| compound | symmetry | case | theory | remark | ¹⁸³W Fermi contact coupling a_iso [MHz] |
|---|---|---|---|---|---|
| HfZrO4 | Pc | W–Ga complex (W_Hf–Ga_Hf), polar orthorhombic phase, Hf and Zr in alternate (001) planes, charge 0, spin 1/2, about C1 symmetry, nucleus: W with 7 O at 1.89 to 2.28 Å, part of the defect and with the most spin | PBEsol on HSE06 geometries | transition-metal guests' couplings missed their lab check; much of the isotropic part may be the PAW potential's error; the PAW potential made test molecules' isotropic parts too large; the orbital term is left out, and may be large; the isotropic part lacks core polarization | -111 |
| α-GaN | - | W-on-Ga substitution (W_Ga), charge +2, spin 1/2, about Cs symmetry, nucleus: W with 4 N at 1.91 to 1.94 Å, part of the defect and with the most spin | PBEsol on HSE06 geometries | transition-metal guests' couplings missed their lab check; much of the isotropic part may be the PAW potential's error; the PAW potential made test molecules' isotropic parts too large; the orbital term is left out, and may be large; the isotropic part lacks core polarization | -78.2 |